Simulation summary

According to r2SCAN, ZrCo₂Zn₂₀ (No. 227) (remark: metallic, and in good metals electrons carry most of the heat) has a bulk modulus divided by modulus of rigidity of 1.72, a P-wave velocity VP of 5.12 km/s, a transverse acoustic velocity of 2.93 km/s, a Debye sound velocity vD of 3.25 km/s, a Debye temperature of 402 K and a minimum lattice thermal conductivity of 1.1 W/m-K. Measurements on it find a Debye temperature of 324 K (single crystal, calorimetric).
At the r2SCAN+U level, SrLaTiO₄ (No. 39) shows a slope of Eg versus pressure of -35.7 meV/GPa, a theoretical band gap volume deformation potential of 4.84 eV, a theoretical direct band gap deformation potential ∂Eg,dir/∂ln V of 4.44 eV, a d ln M/d ln V of 0.05 and a bulk modulus (K) of 136 GPa.
At the r2SCAN+rVV10 level, Cs₂AgScI₆ (No. 225) shows a DOS-weighted average of E − E_VBM over occupied I 5p states of -1.48 eV.
At the r2SCAN level, LiHoZrS₄ (No. 74) shows a formation energy from the elements of -1.99 eV atom⁻¹.